According to HSE06+D3(BJ), NbWS3Se [P3m1] has an E_f of -1.0 eV atom⁻¹.
According to r2SCAN+D3(BJ)+SOC, ZrSc5Ru2Pt4 [I4/mmm] has an E_f of -1.1 eV atom⁻¹.
At the DFT (LDA) level, Hf2TiRh [P4/mmm] shows an E_f of -0.5 eV atom⁻¹.
At the DFT (r2SCAN) level, Sc3TaO [Pm-3m] shows an E_f of -1.1 eV atom⁻¹.
According to DFT-PBEsol, LiBSiS4 [I-4] has an E_f of -0.8 eV atom⁻¹.
At the PET-OMat-S (machine-learned potential) level, AgCu2I4 [I-4] shows an E_f of -0.3 eV atom⁻¹.
According to DFT (r2SCAN), ordered Cd0.125Hg0.5Zn0.375S [P3m1] has an E_f of -0.6 eV atom⁻¹.
At the DFT-PBEsol level, Ga3B2As5 [R3m] shows an E_f of 0.0 eV atom⁻¹.
According to hybrid DFT (HSE06), In2Ga2As3Sb [R3m] has an E_f of -0.3 eV atom⁻¹.
At the MS0 level, BaV2As2O11 [R-3m] shows an E_f of -2.1 eV atom⁻¹.
According to r2SCAN+rVV10, TiFeNiAl [F-43m] (remark: doubtful: it includes the strain energy of another functional's geometry) has an E_f of -0.5 eV atom⁻¹.
According to MS-PBEl, Ga3InNAs3 [Pmm2] (remark: doubtful: it includes the strain energy of another functional's geometry) has an E_f of -0.1 eV atom⁻¹.
According to DFT (r2SCAN), Y2Ag4GaSi3 [Amm2] has an E_f of -0.4 eV atom⁻¹.
At the r2SCAN+D3(BJ) level, Bi2As3P3S12 [Pm] shows an E_f of -0.2 eV atom⁻¹.
According to PET-OMAD-S (machine-learned potential), BeCu2SiS4 [I-42m] has an E_f of -0.6 eV atom⁻¹.
At the DFT (LDA) level, ZrVSe4 [C2/m] (remark: doubtful: it includes the strain energy of another functional's geometry) shows an E_f of -1.0 eV atom⁻¹.